First-principles data

cubic yttrium(III) oxide, Va_O-N_O complex, charge +1, atom: N with 4 Y at 2.17 to 2.47 Å, part of the defect by PBEsol ΔSCF on r²SCAN geometries (remark: such values missed their lab check) → N 1s core-level binding energy shift relative to substitutional N on the O site in charge state -1 0.82 eV
gas-phase dissociative electron capture by Al(O2CH)2 to give O2CH and the rearranged Al(O2CH)⁻ anion by B2GP-PLYP-D3(BJ)//ωB97X-D3(BJ) (remark: not checked against measurements) → minimum energy thermochemically required for the reaction at 0 K 3.92 eV
CO2 adsorbed on Si-terminated tetragonal MoSi2(112) precovered with 12.1 O per nm², 1.24 nm² cell by rev-vdW-DF2 (remark: the surface itself rearranges; the layer has a lower arrangement that the search missed; may include a further rebuilding of the surface) → net atoms-in-molecules (AIM) charge of the adsorbate 0.01 e, work function change upon adsorption, ΔΦ -0.31 eV, upper end of the adsorbate's harmonic vibrational spectrum 2337 cm^-1
lone Au adatom on a suspended h-BN sheet, one layer thick, with a tetravacancy of one N and its three neighbours, its 6 edge atoms replaced by O by rev-vdW-DF2 on r²SCAN+rVV10 geometries (remark: the same calculation in r2SCAN+rVV10 missed its lab check) → ΔETS for atom permeation, referenced to the gas-phase atom 0.90 eV, ETS for penetration vs. adatom on the pristine sheet 1.27 eV